Calculated properties

1T-titanium(IV) sulfide, spin-paired calculation | rev-vdW-DF2 | heat of formation: -1.4 eV/atom; vs experimental value: TiS2 (P-3m1): formation enthalpy -400.8 kJ/mol (298.15 K)